{"formula": "Bi₂TeS₅", "sg": "Cmcm", "xc": "HSE06 with spin-orbit coupling", "excess of the least direct gap over the band gap by HSE06 with spin-orbit coupling [eV]": 0.10, "narrowing of HSE06's band gap by spin-orbit coupling [eV]": 0.06}
{"formula": "Tl3NbTe4", "sg": "I-43m", "xc": "HSE06 with spin-orbit coupling", "excess of the least direct gap over the band gap by HSE06 with spin-orbit coupling [eV]": 0.14, "narrowing of HSE06's band gap by spin-orbit coupling [eV]": 0.29}